* OH-functionalized amorphous SiO2 at 4.1 OH/nm², etch step (*O)2Si(OH)2 + H2O(g) + H2O(g) → (*O)Si(OH)3 + *OH + H2O(g) (H2O breaking the Si-O back bond, with a second H2O as the proton's relay; once the site has reacted with 1 H2O), surface Si with pre-reaction bonds to O of 1.62, 1.63, 1.63 and 1.64 Å, of which the 1.63 Å one breaks, lateral cell area 1.45 nm²: r²SCAN+rVV10 (remark: one patch of a glass that a learned potential made; one site of one small amorphous model; the surface is metastable, as it has a lower form) final-state length of the newly formed Si–O bond 1.63 angstrom, final-state length of the newly formed O–H bond 0.97 angstrom
* monoclinic ZrO2 [P21/c], Ti on Zr's site next to interstitial O, charge +2, C1 symmetry: RPBE at r²SCAN's lattice ⟨d(O–O)⟩ over 2 O neighbors of the defect O 1.484 angstrom